Simulation summary

Y$_6$ZnSn$_2$ in P-62m, hexagonal; DFT-r2SCAN; normalized volume derivative of the magnetic moment, (V/M)(dM/dV): 0.10; B: 59.0 GPa
CuAuF$_6$ in P2$_1$/c, monoclinic; DFT-r2SCAN; elastic stiffness C44: 11.7 GPa; elastic stiffness C55: 13.5 GPa; elastic stiffness C66: 57.8 GPa; elastic stiffness C15: -3.5 GPa; elastic stiffness C25: -3.7 GPa; elastic stiffness C35: 9.3 GPa